Simulation summary

[r2SCAN, against HSE06's band edges] Cu2ZnSiTe2S2 in C2, Ni-for-Si substitution (NiSi): donor level below the CBM = 1.38 eV, acceptor ionization energy = 0.40 eV, energy separation between the deepest defect level and the nearest band edge = 0.60 eV, photon energy ħω_max at the maximum of the defect emission band = 1.08 eV, classical carrier capture barrier ΔEb = 2.84 eV
[a hydrogen-like model (on r2SCAN's band mass)] Cd5ZnO6 in C2/m, Al in an interstitial position (Al(i)) (remark: a hydrogen-like estimate): donor level below the CBM = 0.00 eV, energy separation between the deepest defect level and the nearest band edge = 0.04 eV
[a hydrogen-like model (on r2SCAN+rVV10's band mass)] TiS2 in R-3m, interstitial Be (remark: a hydrogen-like estimate): donor level below the CBM = 0.00 eV, energy separation between the deepest defect level and the nearest band edge = 0.02 eV